Simulation summary

Q: What does PBEsol give for Sr2As (I4/mmm, No. 139)?
A: The temperature coefficient of resistivity (TCR) due to electron-phonon scattering at 300 K is 0.34 % per K.

Task: estimate the PBEsol result for Zr2CN (R-3m, No. 166).
Answer: temperature coefficient of resistivity (TCR) due to electron-phonon scattering at 300 K 0.48 % per K